Simulation summary

DFT-r2SCAN predicts that ZrNiAs (space group P6_3/mmc) has a minimum optical phonon frequency ω_min at the Γ point (imaginary modes negative) of 69.24 cm-1.